Calculated properties

Q: What does r²SCAN give for the bound vacancy–argon pair in Pd (palladium) (Fm-3m, cubic) (Ar next to 12 Pd) (remark: run without spin, though r2SCAN would give the crystal moments)?
A: The Bader charge of Ar is -0.07 e and the Bader volume of Ar is 14.7 Å³.

Task: estimate the r²SCAN+rVV10 result for one Ar atom in a-Y2Si2O7 (at one cell's lowest site, centred 2.56 Å from the nearest atom of the undisturbed glass, closest contact Ar to O 2.74 Å, at rest) (remark: a learned potential made the glass).
Answer: Bader charge of Ar -0.02 e, largest displacement of an atom of the glass 0.21 Å and strain energy of the glass 0.15 eV

Task: estimate the r²SCAN+rVV10 result for one Ar atom in a-AlN (at one cell's bottleneck, in a ring of 6 Al and 6 N atoms, centred 1.68 Å from the nearest atom of the undisturbed glass, closest contact Ar to N 2.36 Å, at the transition state) (remark: a learned potential made the glass; bonds of the glass change; a lower path may be missing).
Answer: Bader charge of Ar -0.22 e, largest displacement of an atom of the glass 1.42 Å, strain energy of the glass 2.84 eV and strain energy that stays once the gas is removed 0.04 eV

Task: estimate the r²SCAN+rVV10 result for one Ar atom in amorphous ZrSiO4 (at one cell's lowest site, centred 2.8 Å from the nearest atom of the undisturbed glass, closest contact Ar to O 2.91 Å, at rest) (remark: a learned potential made the glass).
Answer: Bader charge of Ar -0.01 e, largest displacement of an atom of the glass 0.12 Å and strain energy of the glass 0.04 eV

Task: estimate the r²SCAN result for an extra Ar atom in amorphous Ta4N5 (in one cell, at the highest saddle of the easiest endless path, with nearby atoms Ta 2.48, Ta 2.49, N 2.59, Ta 2.62, N 2.65, N 2.71 Å away) (remark: a learned potential made the glass).
Answer: Bader charge of Ar -0.15 e, rough partial volume of Ar 33.3 Å³ and largest displacement of a host atom (one of N) 1.27 Å